r2SCAN gives K$_{2}$ZrO$_{3}$ (potassium metazirconate) (Pnma, #62) a mean electron effective mass of 0.55 m_e. r2SCAN predicts that TlCuAlF6 (C2) has a nearest neighbours (Al–F) of 1.79 Å, a nearest neighbours (Cu–F) of 1.90 Å and a nearest neighbours (Tl–F) of 2.76 Å. r2SCAN gives KAg(NO3)2 (C2/c) a nearest neighbours (N–O) of 1.25 Å, a nearest neighbours (Ag–O) of 2.36 Å and a nearest neighbours (K–O) of 2.67 Å. HSE06 predicts that ordered Hf$_{0.5}$Zr$_{0.5}$NI (Pmm2, #25) has a calculated least direct gap of 2.38 eV, a calculated band gap with spin-orbit coupling of 2.24 eV and a calculated least direct gap with spin-orbit coupling of 2.24 eV. r2SCAN+rVV10 predicts that ScHBr$_{2}$ (P6$_{3}$/mmc, #194) has a volume of 19 Å³/atom. r2SCAN+rVV10 predicts that Tl$_{2}$SbSe$_{3}$ (C2/m, #12) has a states at the Fermi level per eV per atom of its element (Tl 6s) of 0.016, a states at the Fermi level per eV per atom of its element (Tl 6p) of 0.007, a states at the Fermi level per eV per atom of its element (Sb 5s) of 0.015, a states at the Fermi level per eV per atom of its element (Sb 5p) of 0.004 and a states at the Fermi level per eV per atom of its element (Se 4p) of 0.035. r2SCAN gives La$_{2}$CoRu$_{3}$ (R$\bar{3}$m, #166) a nearest neighbours (Co–Ru) of 2.69 Å and a nearest neighbours (La–Ru) of 3.15 Å. r2SCAN shifted to the HSE06 gap predicts that RhPuF$_{6}$ (R$\bar{3}$, #148) has a refractive index at long wavelengths of 1.80, an electronic permittivity of 3.24, a refractive index at 589 nm of 1.97, a birefringence at long wavelengths of 0.155, a birefringence at 589 nm of 0.295 and an onset of direct absorption at 1 per μm of 2.54 eV. r2SCAN gives BaAu$_{2}$Zn$_{2}$In (P$\bar{3}$m1, #164) a states at the Fermi level of 0.41 per eV per atom. r2SCAN gives BaSrAuO3 (C2/m) a net magnetic moment of 0.0 μB/atom. HSE06 gives ordered RuSb$_{1.5}$P$_{0.5}$ (Pm, #6) a calculated least direct gap of 0.91 eV, a calculated band gap with spin-orbit coupling of 0.35 eV and a calculated least direct gap with spin-orbit coupling of 0.83 eV. r2SCAN gives Zn$_{2}$InTaN$_{4}$ (Pmn2$_{1}$, #31) a mean electron effective mass of 0.56 m_e. r2SCAN+U+rVV10 gives KMnNpCl$_{6}$ (P$\bar{3}$1c, #163) a net magnetic moment of 0.0 μB/atom. r2SCAN+rVV10 predicts that UHI2 (R3m) has an electron mass (in the ab plane) of 1.1 m_e and an electron mass (along c) of 1.7 m_e. r2SCAN gives NiPt (I4/mmm, #139) a shear modulus of 93.4 GPa, a Young's modulus of 248 GPa, a Poisson ratio of 0.33, a density of 16 g/cm³, a hydrostatic bulk modulus of 237 GPa and a universal anisotropy index of 0.42. r2SCAN gives SrIrAl$_{11}$ (C2/m, #12) a nearest neighbours (Al–Al) of 2.60 Å, a nearest neighbours (Ir–Al) of 2.60 Å and a nearest neighbours (Sr–Al) of 3.31 Å.